a-InGaZnO (In:Ga:Zn = 2:1:1), O atom (bonded to 3 In and 1 Ga; 2.92 Å from the defect) at an O vacancy holding one H (charge -1; as H on metal; the missing O was bonded to 1 In, 1 Ga and 1 Zn; nearest metals Zn at 1.9 Å, In at 2.2 Å, Ga at 2.4 Å, Ga at 3.0 Å and Ga at 3.4 Å) | HSE06 on r2SCAN geometries (remark: such values missed their lab check; a learned potential made the glass; metals trap two of the electrons, and in HSE06 such forms are almost never as stable as charge +1; includes a lasting rearrangement of the glass) | ¹⁷O C_Q: -2.73 MHz
the reaction Al(CH3)2Cl* → Al(CH3)Cl* + CH3* on Al-terminated γ-TiAl(110) | optB88-vdW//rev-vdW-DF2 (remark: the same calculation in rev-vdW-DF2 missed its lab check) | barrier height from the adsorbed reactant to the transition state: 0.08 eV | TS energy vs. gas-phase reactant: -1.21 eV